First-principles data

Within HSE06 hybrid DFT, ZrCoSi3 (space group #65) is found to have a density of states within about 0.4 eV of the Fermi level of 0.237 states/eV per atom.
A neutral Si vacancy (site 3 of 3) in Ti4Si3Ge (space group P2/m) (32-atom cell) was studied in HISS, where its density of states within about 0.4 eV of the Fermi level equals 0.401 states/eV per atom.
Hf2VMo3Si3 (space group Amm2) was studied in BEEF-vdW, where its density of states within about 0.4 eV of the Fermi level equals 0.833 states/eV per atom and its energy of mixing from HfMoSi and VMoSi in the P-62m structure equals 25.29 meV/atom.
Within MS-PBEl, D022 NbPd3 (space group #139) is found to have a density of states within about 0.4 eV of the Fermi level of 0.475 states/eV per atom.
Within DFT (PBEsol), a neutral Si vacancy (site 1 of 5) in Zr2Ti6Si7Ge (space group Cm) (32-atom cell) is found to have a density of states within about 0.4 eV of the Fermi level of 0.528 states/eV per atom.
Within r2SCAN meta-GGA, ScPtAl (space group #62) is found to have a density of states within about 0.4 eV of the Fermi level of 0.479 states/eV per atom.
Ag12In6Sn (space group #148) was studied in SOGGA, where its density of states within about 0.4 eV of the Fermi level equals 0.328 states/eV per atom.
Sc4TaP3N2 (space group Imm2) was studied in vdW-DF2, where its density of states within about 0.4 eV of the Fermi level equals 0.280 states/eV per atom.
Within DFT (PBEsol), a V(Mn)^{0} center in ilmenite-type CoMnO3 (simulation box of 40 atoms) (remark: doubtful: the moment doesn't fit the electron count, so bands are partly filled on this k-mesh) is found to have a density of states within about 0.4 eV of the Fermi level of 0.581 states/eV per atom, a spin polarisation near the Fermi level of 1.06 %, a net spin moment of the cell of 14.79 μB and a largest spin moment on one atom of 2.357 μB.
Cs4Cu3NiAs4 (space group P1) was studied in r2SCAN+rVV10, where its density of states within about 0.4 eV of the Fermi level equals 0.497 states/eV per atom, its spin polarisation near the Fermi level equals -24.70 % and its largest spin moment on one atom equals 0.574 μB.
Within r2SCAN+SOC, a H(i)^{0} center in Ti2IrGe2 (space group #128) (simulation box of 40 atoms) is found to have a density of states within about 0.4 eV of the Fermi level of 0.640 states/eV per atom.
Within DFT-LDA, a Zn(Mg) center in MgRh2Si (space group #123) (site fraction 1/8) is found to have a density of states within about 0.4 eV of the Fermi level of 0.343 states/eV per atom.
A Pd(P)^{0} center in MgPd3P (space group #2) (simulation box of 30 atoms) was studied in r2SCAN meta-GGA, where its density of states within about 0.4 eV of the Fermi level equals 0.387 states/eV per atom.
Within r2SCAN meta-GGA, a Sc(Ca) center in CaPd4P2 (space group #136) (site fraction 1/4) is found to have a density of states within about 0.4 eV of the Fermi level of 0.509 states/eV per atom.
A V(Sr)^{0} center (12-fold site) in Sr4Zn (space group #221) (simulation box of 35 atoms) was studied in BEEF-vdW, where its density of states within about 0.4 eV of the Fermi level equals 1.366 states/eV per atom.
Within TASK, a neutral Zn vacancy in CaCu2Zn3 (space group P6/mmm) (36-atom cell) is found to have a density of states within about 0.4 eV of the Fermi level of 0.406 states/eV per atom.